Calculated properties

| Formula | Symmetry | Functional | Remark | ΔH_mix relative to SrMg4Ge3 (P4/mmm) and CaMg4Ge3 (P4/mmm) [meV/atom] |
|---|---|---|---|---|
| SrCaMg8Ge6 | #139 | vdW-DF3-opt1 | doubtful: it includes the strain energy of another functional's geometry | 1.104 |